Relaxed structures from a DFT study of N on O's site near the interface of SiO2 on Si3N4

They can include metastable forms and reference structures, such as a clean host or a free molecule. Learned potentials proposed many of the starting structures, and made any amorphous part.

A periodic cell (H11N82O74Si97, charge +1, net moment 2 μB), relaxed in r2SCAN:
264
Lattice="11.3 0 0 0 11.3 0 0.0291 0.0511 25.4063" pbc="T T T"
O 8.438 8.843 0
O 6.316 10.136 0.141
N 1.808 6.463 0.289
Si 6.893 8.62 0.254
Si 3.222 9.733 0.297
O 10.534 10.586 0.307
O 9.001 5.895 0.374
N 10.73 7.864 0.419
Si 9.654 2.232 0.657
O 5.001 5.937 0.808
N 4.207 8.379 0.829
O 11.094 2.941 0.93
N 1.687 9.256 0.865
Si 1.158 1.996 1.042
Si 6.12 4.804 1.07
N 3.781 11.146 1.089
N 8.316 3.071 1.241
Si 3.49 3.817 1.288
Si 5.511 10.906 1.273
Si 10.031 6.613 1.39
N 6.265 1.037 1.596
O 2.561 2.532 1.643
N 5.096 3.511 1.715
N 9.279 0.854 1.834
Si 1.571 6.141 1.932
N 6.652 7.97 1.854
Si 10.641 11.108 1.865
Si 7.779 1.577 2.036
N 11.242 5.521 1.974
N 0.676 0.883 2.225
N 2.741 4.958 2.308
N 7.128 5.266 2.42
Si 5.049 8.421 2.382
Si 1.325 9.187 2.56
Si 5.529 2.156 2.71
Si 8.053 3.869 2.737
N 10.996 9.759 2.85
N 5.221 10.061 2.807
Si 7.421 6.902 2.933
N 9.173 7.069 2.922
H 10.286 9.037 2.912
Si 3.768 11.02 2.881
N 1.517 7.54 3.054
N 7.102 2.538 3.382
Si 11.01 4.631 3.42
H 3.697 6.849 3.476
N 2.393 10.183 3.505
N 4.316 1.269 3.627
N 0.898 3.439 3.732
N 9.496 3.886 3.689
N 4.454 7.477 3.705
H 9.7 1.529 3.85
Si 0.715 1.707 3.827
Si 2.414 4.246 3.827
N 10.467 1.333 4.473
N 11.206 5.998 4.635
Si 9.716 6.742 4.554
N 6.89 7.232 4.61
N 2.464 5.673 4.712
Si 1.393 6.925 4.702
N 1.96 1.146 4.905
N 3.449 3.52 4.984
Si 3.534 1.858 5.101
Si 1.903 10.713 5.089
H 7.408 2.397 5.189
Si 5.275 7.16 5.177
N 8.57 5.518 5.284
Si 9.067 3.89 5.387
N 0.34 10.398 5.67
Si 10.295 0.303 5.772
N 8.056 2.658 5.945
N 9.296 7.785 5.868
Si 3.323 4.976 5.957
N 4.887 5.645 6.044
Si 7.84 6.836 6
N 1.88 7.706 6.191
N 3.093 10.145 6.227
H 10.948 4.884 6.268
N 8.928 10.684 6.271
H 5.566 10.669 6.426
N 5.104 8.263 6.542
N 10.231 4.232 6.588
N 4.187 1.534 6.68
Si 3.383 8.525 6.778
Si 9.32 9.101 6.915
Si 4.294 11.133 6.971
N 10.755 0.865 7.292
N 2.279 5.174 7.356
N 7.022 6.547 7.445
Si 0.382 10.648 7.373
Si 7.462 2.477 7.548
Si 5.803 5.261 7.465
N 6.071 3.537 7.652
Si 1.841 6.808 7.727
N 7.718 9.161 7.757
Si 7.992 10.902 7.757
N 6.802 0.868 7.921
Si 6.346 8.14 7.879
N 10.776 9.305 7.956
N 1.645 0.224 8.148
Si 4.67 2.547 8.089
N 0.568 3.186 8.24
Si 10.239 3.813 8.249
N 3.19 7.692 8.306
Si 0.536 1.504 8.401
N 8.927 2.731 8.492
Si 1.962 4.083 8.627
N 4.224 10.845 8.698
N 3.252 3.083 8.874
N 4.903 5.538 8.871
N 0.6 6.969 8.929
Si 5.666 0.375 9.247
N 8.895 11.188 9.191
Si 0.253 8.621 9.307
Si 2.604 10.976 9.444
N 10.203 4.911 9.547
Si 4.301 7.022 9.453
N 5.623 8.152 9.476
Si 9.408 1.488 9.6
H 5.266 4.984 9.641
N 5.095 1.867 9.708
N 1.705 9.555 9.87
N 11.1 1.315 9.966
H 9.345 4.911 10.083
N 1.694 4.831 10.159
Si 0.246 5.766 10.196
N 6.482 10.652 10.294
Si 3.567 2.306 10.427
N 2.417 1.002 10.674
Si 8.063 11.191 10.686
N 10.902 8.701 10.888
Si 5.868 9.151 10.86
N 8.44 1.598 10.987
N 3.845 6.508 11.037
H 8.788 7.073 11.032
Si 0.65 0.884 11.385
Si 2.916 5.03 11.358
Si 1.173 9.228 11.474
N 3.667 3.491 11.711
N 11.156 6.266 11.826
Si 9.962 7.561 11.769
O 7.046 8.756 11.937
N 4.461 9.194 11.912
N 8.708 10.773 12.24
Si 3.757 7.656 12.326
N 0.944 10.695 12.276
N 2.026 8.022 12.4
Si 9.08 1.19 12.506
N 10.783 1.621 12.598
O 2.211 5.418 12.779
O 5.602 4.76 12.933
Si 1.137 6.623 12.937
Si 7.437 9.955 13.015
N 6.087 11.082 13.032
Si 4.528 3.556 13.265
N 9.609 8.177 13.324
Si 4.606 10.267 13.322
H 10.192 8.982 13.537
O 3.256 11.151 13.522
O 5.407 2.258 13.591
O 8.04 1.653 13.685
N 4.646 7.07 13.756
Si 1.695 10.766 13.808
Si 6.003 5.979 13.925
O 7.452 6.768 13.902
Si 6.504 1.161 13.968
Si 0.113 1.911 14.145
O 1.203 3.094 14.187
O 0.819 6.89 14.513
Si 8.412 7.956 14.534
O 0.901 0.578 14.63
O 3.601 3.762 14.622
O 1.513 9.434 14.671
N 7.567 9.459 14.66
N 4.841 9.565 14.901
O 10.256 2.214 15.208
O 6.18 5.176 15.334
Si 4.506 7.937 15.252
Si 2.247 3.302 15.427
O 6.383 0.545 15.479
Si 1.516 8.03 15.46
Si 6.279 10.204 15.646
O 3.036 7.639 15.835
O 9.126 7.781 15.968
O 2.421 1.879 16.243
O 5.628 7.42 16.332
O 1.525 4.372 16.463
Si 6.325 5.989 16.724
Si 10.233 2.01 16.808
O 10.502 5.797 16.828
O 0.789 8.252 16.874
O 8.734 1.577 17.156
Si 9.306 6.8 17.241
O 0.074 0.969 17.26
O 7.824 6.117 17.332
O 6.148 9.968 17.252
Si 1.681 0.904 17.372
Si 0.21 4.676 17.413
O 1.961 10.58 17.476
O 10.583 3.373 17.569
O 5.467 5.165 17.776
Si 1.201 9.262 18.092
O 4.668 2.81 18.361
Si 7.957 1.806 18.545
O 7.26 3.27 18.606
Si 5.822 10.78 18.626
O 6.822 0.714 18.709
O 2.248 1.585 18.734
Si 5.781 3.926 18.749
O 9.675 7.514 18.664
O 11.08 9.724 18.728
O 4.365 0.173 18.76
O 0.592 5.121 18.907
Si 3.817 1.658 19.125
O 2.069 8.385 19.174
Si 9.979 8.856 19.545
O 9.038 1.502 19.702
O 8.553 9.573 19.78
O 6.02 9.84 19.938
O 5.691 4.609 20.208
O 3.813 6.567 20.242
Si 0.725 4.981 20.509
Si 2.478 7.483 20.48
O 3.926 2.131 20.668
O 1.826 3.815 20.737
Si 7.358 9.836 20.857
O 1.295 6.449 20.955
O 10.62 8.764 21.049
Si 4.802 5.608 21.115
Si 8.939 0.995 21.234
O 10.643 4.539 21.3
Si 3.115 3.235 21.519
O 7.646 11.32 21.498
O 10.219 0.081 21.603
O 2.846 8.516 21.682
O 8.909 2.416 22.026
O 3.953 4.544 22.019
O 5.76 6.509 22.038
O 7.257 8.693 22.008
Si 10.83 9.984 22.129
Si 10.021 3.529 22.448
O 1.1 10.315 22.389
O 2.634 2.414 22.804
Si 6.814 7.39 22.884
Si 2.175 9.237 22.948
O 11.24 2.603 22.962
O 8.103 6.47 23.271
O 10.092 9.475 23.48
Si 1.356 2.846 23.657
O 9.343 4.301 23.716
O 1.377 4.519 23.786
O 1.222 8.195 23.765
N 3.563 6.658 23.947
O 3.216 9.837 24.058
Si 8.338 5.35 24.431
N 6.147 7.767 24.421
Si 2.511 5.434 24.515
H 9.572 1.757 24.708
O 1.463 1.792 24.892
O 6.92 4.764 25.017
O 3.379 4.209 25.143
Si 4.705 7.179 25.136
Si 9.971 9.27 25.067
Si 1.079 7.994 25.348

A periodic cell (H11N82O74Si97, charge -2, net moment 1 μB), relaxed in r2SCAN:
264
Lattice="11.3 0 0 0 11.3 0 0.0291 0.0511 25.4063" pbc="T T T"
O 6.327 10.166 0.125
Si 6.881 8.633 0.236
N 1.772 6.459 0.31
Si 3.233 9.736 0.292
O 10.538 10.612 0.315
O 9.015 5.915 0.38
N 10.73 7.887 0.434
Si 9.654 2.26 0.689
O 5.006 5.975 0.774
N 4.23 8.394 0.776
O 11.104 2.957 0.936
N 1.694 9.27 0.866
Si 1.178 2.028 1.058
Si 6.116 4.852 1.07
N 3.788 11.165 1.073
N 8.327 3.108 1.281
Si 3.484 3.857 1.286
Si 5.522 10.925 1.267
Si 10.03 6.636 1.413
N 6.279 1.059 1.599
O 2.576 2.558 1.674
N 5.096 3.543 1.706
N 9.277 0.875 1.831
N 6.652 7.987 1.831
Si 1.54 6.138 1.928
Si 10.642 11.138 1.881
N 11.214 5.517 2.001
Si 7.788 1.611 2.066
N 0.691 0.899 2.221
N 2.732 4.98 2.32
Si 5.041 8.423 2.336
N 7.122 5.303 2.424
Si 1.324 9.196 2.558
Si 5.526 2.184 2.699
Si 8.048 3.912 2.786
N 11.001 9.78 2.849
N 5.22 10.066 2.787
Si 7.412 6.946 2.946
N 9.17 7.12 2.907
H 10.287 9.064 2.938
Si 3.773 11.03 2.864
N 1.489 7.548 3.061
N 7.084 2.568 3.398
Si 10.998 4.624 3.447
H 3.659 6.88 3.454
N 2.398 10.196 3.493
N 4.322 1.281 3.611
N 0.899 3.438 3.739
N 9.506 3.855 3.723
N 4.427 7.497 3.673
Si 0.728 1.708 3.833
Si 2.408 4.256 3.83
H 9.737 1.848 4.095
N 10.49 1.292 4.466
Si 9.68 6.719 4.539
N 11.184 5.999 4.643
N 6.853 7.385 4.584
N 2.443 5.678 4.721
Si 1.366 6.927 4.707
N 1.983 1.151 4.897
N 3.461 3.534 4.974
Si 3.55 1.871 5.087
N 8.465 5.549 5.131
Si 5.265 7.221 5.146
Si 1.917 10.722 5.083
H 7.438 2.449 5.209
Si 9.057 4.008 5.445
N 0.357 10.412 5.668
Si 10.318 0.315 5.801
Si 3.333 4.993 5.948
Si 7.809 6.846 5.926
N 9.291 7.776 5.852
N 8.105 2.689 5.953
N 4.892 5.675 6.014
N 1.873 7.705 6.2
N 3.109 10.142 6.204
H 5.604 10.705 6.265
N 8.959 10.674 6.283
H 10.903 4.954 6.354
N 5.091 8.285 6.55
N 10.22 4.258 6.632
N 4.221 1.535 6.653
Si 3.377 8.528 6.786
Si 9.331 9.076 6.903
Si 4.355 11.121 6.896
N 10.773 0.839 7.34
N 2.298 5.164 7.357
Si 5.824 5.269 7.424
N 7.027 6.559 7.403
Si 0.398 10.632 7.378
Si 7.516 2.473 7.549
N 6.111 3.545 7.621
Si 1.845 6.788 7.726
N 7.73 9.157 7.759
Si 8.039 10.892 7.767
N 6.847 0.849 7.888
Si 6.351 8.142 7.858
N 10.798 9.276 7.945
N 1.67 0.184 8.148
Si 4.717 2.552 8.058
Si 10.299 3.755 8.227
N 0.635 3.127 8.252
N 3.189 7.678 8.307
Si 0.567 1.464 8.469
N 8.967 2.688 8.515
Si 1.992 4.046 8.616
N 4.298 10.795 8.607
N 4.931 5.537 8.841
N 3.322 3.1 8.867
N 0.601 6.947 8.928
Si 5.7 0.354 9.192
N 8.915 11.16 9.223
Si 0.283 8.607 9.302
Si 4.311 7.005 9.433
Si 2.677 10.936 9.407
N 5.627 8.139 9.467
N 10.242 4.847 9.553
H 5.274 4.957 9.598
Si 9.448 1.463 9.651
N 5.173 1.862 9.652
N 1.74 9.522 9.865
N 11.13 1.303 10.033
N 1.719 4.826 10.141
H 9.401 4.784 10.109
Si 0.257 5.733 10.178
N 6.468 10.641 10.294
Si 3.639 2.251 10.385
N 2.616 0.896 10.595
Si 8.047 11.179 10.69
Si 5.845 9.144 10.843
N 10.912 8.707 10.878
N 8.396 1.578 10.993
N 3.858 6.489 11.023
H 8.799 7.079 11.001
Si 2.925 5.003 11.333
Si 0.736 1.08 11.517
Si 1.17 9.278 11.466
N 3.682 3.465 11.685
Si 9.976 7.561 11.739
N 11.157 6.256 11.809
O 6.996 8.732 11.948
N 4.434 9.18 11.906
Si 3.735 7.639 12.301
N 0.928 10.73 12.278
N 8.635 10.763 12.268
N 2.018 8.029 12.404
Si 8.975 1.188 12.544
N 10.596 1.626 12.695
O 2.22 5.417 12.756
Si 1.136 6.619 12.91
O 5.589 4.708 12.955
Si 7.373 9.94 13.014
N 6.02 11.058 13.053
Si 4.469 3.531 13.26
N 9.598 8.168 13.302
Si 4.544 10.242 13.322
H 10.137 9.011 13.484
O 3.217 11.132 13.586
O 7.913 1.66 13.711
O 5.29 2.214 13.653
N 4.638 7.04 13.742
Si 1.633 10.79 13.81
Si 5.992 5.951 13.909
O 7.445 6.737 13.877
Si 6.408 1.132 13.995
Si 0.031 1.925 14.154
O 1.113 3.126 14.231
O 0.791 6.873 14.491
Si 8.398 7.935 14.501
O 3.537 3.775 14.619
O 0.845 0.598 14.657
O 1.434 9.448 14.683
N 7.529 9.423 14.659
N 4.804 9.527 14.905
Si 4.472 7.901 15.231
O 10.231 2.256 15.287
O 6.19 5.167 15.329
Si 2.19 3.303 15.429
Si 1.473 8.027 15.429
O 6.318 0.501 15.507
Si 6.24 10.158 15.645
O 2.994 7.62 15.796
O 9.102 7.735 15.945
O 2.393 1.879 16.25
O 5.572 7.392 16.34
O 1.495 4.363 16.505
Si 6.29 5.973 16.722
Si 10.23 1.999 16.863
O 10.444 5.749 16.863
O 0.778 8.216 16.872
O 8.732 1.541 17.192
Si 9.268 6.787 17.244
O 0.06 0.938 17.298
O 6.144 9.924 17.262
Si 1.669 0.876 17.36
O 7.775 6.128 17.363
Si 0.185 4.658 17.458
O 1.958 10.55 17.459
O 10.587 3.339 17.671
O 5.421 5.118 17.738
Si 1.213 9.224 18.085
O 4.652 2.774 18.368
Si 7.939 1.79 18.562
O 7.237 3.25 18.582
Si 5.822 10.748 18.628
O 6.809 0.692 18.719
O 2.242 1.536 18.731
Si 5.757 3.907 18.74
O 9.644 7.526 18.654
O 11.101 9.696 18.737
O 4.361 0.132 18.751
O 0.582 5.149 18.932
Si 3.808 1.615 19.126
O 2.092 8.353 19.163
Si 9.975 8.857 19.548
O 9.014 1.523 19.728
O 8.564 9.612 19.76
O 6.032 9.829 19.951
O 5.706 4.619 20.173
O 3.834 6.561 20.277
Si 0.753 4.983 20.533
Si 2.503 7.478 20.502
O 3.915 2.068 20.669
O 1.869 3.823 20.71
Si 7.38 9.845 20.863
O 1.31 6.455 20.969
Si 4.843 5.605 21.144
O 10.594 8.756 21.057
Si 8.953 1.003 21.259
O 10.669 4.534 21.312
Si 3.142 3.214 21.513
O 7.651 11.334 21.505
O 10.226 0.072 21.593
O 2.845 8.549 21.667
O 5.908 6.503 21.931
O 4.038 4.472 21.984
O 7.32 8.706 22.004
O 8.952 2.415 22.057
Si 10.832 9.974 22.144
O 1.102 10.3 22.373
Si 10.057 3.54 22.488
O 2.641 2.417 22.797
Si 6.856 7.396 22.882
O 11.286 2.643 23.003
Si 2.179 9.227 22.965
O 8.154 6.491 23.28
O 10.091 9.495 23.495
Si 1.413 2.936 23.686
O 9.354 4.318 23.726
O 1.442 4.597 23.727
N 3.666 6.619 23.825
O 1.208 8.211 23.776
O 3.205 9.877 24.048
Si 8.353 5.372 24.449
N 6.168 7.793 24.386
Si 2.591 5.551 24.476
H 9.559 1.81 24.73
O 1.511 1.863 24.908
O 6.938 4.779 25.019
Si 4.668 7.169 25.015
Si 9.975 9.289 25.093
O 3.333 4.233 25.152
Si 1.088 7.987 25.367
O 8.464 8.924 25.402

A periodic cell (H11N82O74Si97, charge -1), relaxed in r2SCAN:
264
Lattice="11.3 0 0 0 11.3 0 0.0291 0.0511 25.4063" pbc="T T T"
O 6.314 10.167 0.132
Si 6.871 8.636 0.236
N 1.76 6.457 0.313
Si 3.221 9.734 0.298
O 10.533 10.611 0.315
O 9.011 5.903 0.379
N 10.718 7.887 0.435
Si 9.64 2.257 0.686
O 4.997 5.973 0.772
N 4.218 8.392 0.778
O 11.089 2.953 0.943
N 1.683 9.267 0.874
Si 1.166 2.029 1.057
Si 6.106 4.848 1.063
N 3.773 11.162 1.086
N 8.31 3.101 1.281
Si 3.473 3.858 1.29
Si 5.508 10.921 1.275
Si 10.018 6.634 1.408
N 6.263 1.054 1.611
O 2.56 2.561 1.685
N 5.084 3.541 1.711
N 9.265 0.872 1.831
N 6.64 7.987 1.832
Si 1.528 6.135 1.929
Si 10.631 11.136 1.879
N 11.202 5.516 2.007
Si 7.774 1.605 2.067
N 0.682 0.897 2.223
N 2.723 4.982 2.33
Si 5.028 8.42 2.334
N 7.11 5.301 2.422
Si 1.309 9.192 2.561
Si 5.513 2.183 2.704
Si 8.033 3.908 2.78
N 5.205 10.06 2.797
Si 7.398 6.943 2.941
N 9.155 7.118 2.908
H 10.274 9.062 2.929
N 10.987 9.781 2.856
Si 3.76 11.024 2.873
N 1.473 7.545 3.068
N 7.072 2.566 3.403
Si 10.982 4.622 3.447
H 3.645 6.869 3.44
N 2.384 10.188 3.508
N 4.308 1.277 3.626
N 0.882 3.436 3.748
N 9.489 3.853 3.726
N 4.406 7.49 3.67
Si 0.712 1.707 3.827
Si 2.392 4.252 3.832
H 9.718 1.84 4.064
N 10.469 1.295 4.457
Si 9.66 6.72 4.536
N 6.831 7.381 4.586
N 2.419 5.672 4.733
N 11.163 5.997 4.652
Si 1.344 6.922 4.707
N 1.957 1.147 4.911
N 3.439 3.528 4.987
Si 3.527 1.865 5.093
N 8.446 5.549 5.132
Si 5.242 7.214 5.139
Si 1.893 10.718 5.085
H 7.409 2.458 5.193
Si 9.033 4.007 5.44
N 0.328 10.408 5.671
Si 10.284 0.309 5.776
Si 7.786 6.841 5.924
N 9.267 7.776 5.857
N 8.061 2.7 5.954
Si 3.311 4.986 5.953
N 4.869 5.67 6.021
N 1.851 7.7 6.208
N 3.069 10.144 6.238
H 10.878 4.954 6.339
N 8.92 10.682 6.276
H 5.553 10.677 6.411
N 10.194 4.262 6.632
N 5.063 8.275 6.551
N 4.176 1.535 6.684
Si 3.352 8.521 6.788
Si 9.293 9.082 6.894
Si 4.281 11.131 6.961
N 10.738 0.85 7.314
N 2.282 5.166 7.374
Si 5.793 5.273 7.429
N 7.006 6.554 7.407
Si 0.364 10.637 7.373
Si 7.469 2.486 7.543
N 6.065 3.543 7.651
Si 1.827 6.791 7.732
Si 7.984 10.896 7.749
Si 6.325 8.136 7.848
N 7.695 9.163 7.754
N 6.8 0.867 7.92
N 10.762 9.289 7.956
Si 4.676 2.548 8.083
N 1.634 0.204 8.154
Si 10.258 3.787 8.231
N 0.592 3.152 8.281
N 3.164 7.688 8.323
Si 0.533 1.489 8.412
N 8.927 2.713 8.507
Si 1.962 4.061 8.631
N 4.221 10.841 8.695
N 3.27 3.086 8.888
N 4.902 5.54 8.851
N 0.586 6.95 8.945
Si 5.666 0.37 9.235
N 8.88 11.17 9.194
Si 0.242 8.605 9.301
Si 4.294 7.014 9.439
Si 2.603 10.962 9.437
N 5.614 8.147 9.466
Si 9.406 1.468 9.595
N 10.223 4.852 9.579
H 5.277 4.982 9.611
N 5.103 1.859 9.713
N 1.7 9.543 9.875
N 11.09 1.269 9.979
H 9.356 4.859 10.096
N 1.706 4.824 10.17
Si 0.245 5.736 10.2
N 6.468 10.65 10.304
Si 3.573 2.293 10.421
N 2.421 0.987 10.678
Si 8.054 11.181 10.682
Si 5.863 9.14 10.843
N 10.902 8.686 10.894
N 8.439 1.582 10.994
N 3.86 6.494 11.036
H 8.792 7.051 11.047
Si 0.654 0.862 11.379
Si 2.925 5.019 11.354
Si 1.173 9.211 11.47
N 3.673 3.475 11.718
N 11.162 6.248 11.839
Si 9.973 7.542 11.771
O 7.037 8.742 11.933
N 4.462 9.181 11.914
N 8.705 10.753 12.239
Si 3.762 7.641 12.318
N 0.947 10.675 12.284
N 2.032 8.009 12.405
Si 9.083 1.168 12.502
N 10.784 1.597 12.607
O 2.229 5.41 12.785
O 5.614 4.742 12.932
Si 1.146 6.608 12.937
Si 7.434 9.938 13.007
N 6.087 11.068 13.04
Si 4.533 3.541 13.261
N 9.622 8.164 13.329
Si 4.607 10.25 13.32
H 10.191 8.983 13.525
O 3.259 11.135 13.535
O 5.417 2.248 13.604
O 8.048 1.63 13.694
N 4.66 7.055 13.752
Si 1.697 10.746 13.81
Si 6.018 5.967 13.913
O 7.467 6.756 13.887
Si 6.511 1.144 13.971
Si 0.121 1.891 14.143
O 1.218 3.069 14.181
O 0.828 6.871 14.517
Si 8.421 7.943 14.53
O 0.904 0.558 14.637
O 3.612 3.747 14.627
O 1.517 9.418 14.681
N 7.572 9.442 14.656
N 4.846 9.548 14.902
O 10.276 2.213 15.215
Si 4.517 7.918 15.246
O 6.212 5.165 15.32
Si 2.255 3.285 15.426
O 6.389 0.528 15.483
Si 1.525 8.01 15.462
Si 6.286 10.185 15.643
O 3.048 7.618 15.829
O 9.123 7.756 15.97
O 2.427 1.861 16.242
O 5.638 7.402 16.325
O 1.526 4.355 16.457
Si 6.331 5.968 16.718
Si 10.249 1.995 16.814
O 10.498 5.774 16.843
O 0.807 8.224 16.881
O 8.748 1.563 17.148
O 6.165 9.946 17.249
O 0.083 0.945 17.259
O 7.822 6.103 17.346
Si 9.306 6.786 17.253
Si 1.692 0.876 17.369
Si 0.221 4.662 17.427
O 1.973 10.553 17.468
O 10.602 3.352 17.583
O 5.448 5.129 17.733
Si 1.23 9.229 18.105
O 4.664 2.792 18.369
Si 7.964 1.802 18.535
O 7.256 3.259 18.564
Si 5.839 10.766 18.622
O 4.378 0.151 18.735
O 6.833 0.705 18.687
O 2.255 1.554 18.73
Si 5.778 3.917 18.741
O 9.675 7.511 18.667
O 11.11 9.695 18.738
O 0.617 5.109 18.91
Si 3.824 1.63 19.13
O 2.112 8.359 19.17
Si 9.989 8.852 19.557
O 9.045 1.518 19.692
O 8.571 9.594 19.753
O 6.044 9.841 19.938
O 5.726 4.628 20.171
O 3.841 6.557 20.281
Si 0.768 4.972 20.521
Si 2.513 7.475 20.509
O 3.931 2.067 20.674
O 1.889 3.82 20.712
O 1.31 6.452 20.946
Si 7.388 9.848 20.857
Si 4.855 5.605 21.148
O 10.606 8.756 21.063
Si 8.97 1.008 21.23
O 10.679 4.53 21.291
O 7.664 0.044 21.475
Si 3.157 3.212 21.522
O 10.237 0.073 21.575
O 2.844 8.543 21.677
O 5.913 6.51 21.934
O 8.96 2.422 22.021
O 4.058 4.467 21.987
O 7.315 8.718 22.005
Si 10.837 9.981 22.146
O 1.105 10.304 22.377
Si 10.059 3.544 22.471
O 2.645 2.417 22.803
Si 6.856 7.407 22.884
O 11.283 2.645 22.997
Si 2.176 9.226 22.97
O 8.154 6.505 23.286
O 10.084 9.506 23.493
Si 1.409 2.937 23.682
O 9.345 4.32 23.705
O 1.437 4.598 23.722
N 3.656 6.619 23.825
O 1.199 8.214 23.78
O 3.199 9.877 24.057
Si 8.348 5.371 24.441
N 6.159 7.797 24.386
Si 2.582 5.551 24.476
H 9.549 1.811 24.726
O 1.502 1.868 24.909
O 6.932 4.778 25.014
Si 4.66 7.169 25.012
Si 9.965 9.29 25.09
O 3.32 4.233 25.158
Si 1.077 7.986 25.369
O 8.454 8.928 25.404
